- CNH* → NH* + C* on Ru(10-11): optB88-vdW//rev-vdW-DF2 (remark: not checked against measurements) reaction energy (each species adsorbed separately) -1.12 eV
- conversion of adsorbed MoF$_{2}$ and adsorbed hydrogen into adsorbed MoF and adsorbed HF on Mo(110): optB88-vdW//rev-vdW-DF2 (remark: this method puts whole depositions too far uphill) reaction energy (each species adsorbed separately) 2.03 eV